Calculated properties

Formula  Symmetry  System  Theory  Remark  Result
Mg1 O1  Fm3̄m  pair made of aluminum on the magnesium site and scandium on the magnesium site (Al_Mg–Sc_Mg), charge +1, spin 1/2, about C2v symmetry, nucleus: Sc with 6 O at 2.13 to 2.20 Å, part of the defect and with the most spin  HSE06 hybrid DFT  not checked against measurements  C_Q(⁴⁵Sc) 6.82 MHz; asymmetry parameter of the electric-field-gradient (EFG) tensor 0.63
substitutional In on the Ti site in amorphous Ti₃₈B₂₅N₃₇  -  averaged over the different sites  RPBE on r²SCAN geometries  not checked against measurements; a learned potential made the glass  energy of substitution with In and Ti chemical potentials taken from the bulk elements 4.33 eV